Simulation summary

When I1 Pt1 Sr2 (space group P2₁/m, no. 11) is calculated with r2SCAN meta-GGA, the elastic-constant Debye temperature TD is 167.0 K.

When Al5Sb2As3 (space group Cm) is calculated with PET-OMAD-S (machine-learned potential), the elastic-constant Debye temperature TD is 325.8 K.

We ran MACE-MPA-0 (machine-learned potential) on CuNb2O6 (space group P-1) (remark: not the ground state) and found that its elastic-constant Debye temperature TD is 430.2 K.

When As1 In2 Li1 S2 (space group I4̄m2, no. 119) is calculated with GGA-PBEsol, the elastic-constant Debye temperature TD is 245.6 K.

We ran GGA-PBEsol on Ir1 Ru7 (space group Cmm2, no. 35) and found that its elastic-constant Debye temperature TD is 549.0 K.

We ran GGA-PBEsol on Sr2ThS4 (space group Cmmm) and found that its elastic-constant Debye temperature TD is 252.2 K.

When Al1 Ga1 Ta1 Zn1 (space group I4̄m2, no. 119) is calculated with GGA-PBEsol, the elastic-constant Debye temperature TD is 411.9 K.

When ZnSiN2 (space group R3m) is calculated with GGA-PBEsol, the elastic-constant Debye temperature TD is 666.2 K.

We ran GGA-PBEsol on Be1 Cd4 S5 (space group I4̄m2, no. 119) and found that its elastic-constant Debye temperature TD is 256.5 K.

We ran GGA-PBEsol on LiHg2AlSe4 (space group I-4) and found that its elastic-constant Debye temperature TD is 181.7 K.

We ran DFT-LDA on Li3 S3 Ta1 Te1 (space group R3m, no. 160) and found that its elastic-constant Debye temperature TD is 135.3 K.

When Ag2 Be1 Ge1 S4 (space group I4̄2m, no. 121) is calculated with DFT-LDA, the elastic-constant Debye temperature TD is 308.4 K.

When Cl4 Co1 F2 Sn1 (space group P1̄, no. 2) is calculated with SevenNet-0 (machine-learned potential), the elastic-constant Debye temperature TD is 250.8 K.

We ran GGA-PBEsol on Br6 Cd1 Ti1 (space group R3̄, no. 148) and found that its elastic-constant Debye temperature TD is 189.1 K.

We ran GGA-PBEsol on PbCd3Se2Te2 (space group Cm) and found that its elastic-constant Debye temperature TD is 131.9 K.

We ran GGA-PBEsol on ordered Zn₀.₄Cd₀.₆Te (space group I4̄m2, no. 119) and found that its elastic-constant Debye temperature TD is 181.3 K.

When Al1 Ti1 W1 (space group Fmm2, no. 42) is calculated with GGA-PBEsol, the elastic-constant Debye temperature TD is 375.8 K.

When Ir2 Rh1 Sc1 (space group P4/mmm, no. 123) is calculated with optB88-vdW, the elastic-constant Debye temperature TD is 368.6 K.

We ran SevenNet-l3i5 (machine-learned potential) on Mn1 V1 Zr2 (space group R3̄m, no. 166) and found that its elastic-constant Debye temperature TD is 207.0 K.

When Pt2 Ta1 (space group Immm, no. 71) is calculated with PET-OMat-S (machine-learned potential), the elastic-constant Debye temperature TD is 309.2 K.

When Ag2GeSSe2 (space group Imm2) is calculated with GGA-PBEsol, the elastic-constant Debye temperature TD is 179.5 K.

When I4 K2 Te1 (space group I4/mmm, no. 139) is calculated with BEEF-vdW, the elastic-constant Debye temperature TD is 98.76 K.

When Pt3 Re1 (space group I4/mmm, no. 139) is calculated with GGA-PBEsol, the elastic-constant Debye temperature TD is 363.5 K.

When MgLaCuGa (space group F-43m) is calculated with GGA-PBEsol, the elastic-constant Debye temperature TD is 263.6 K.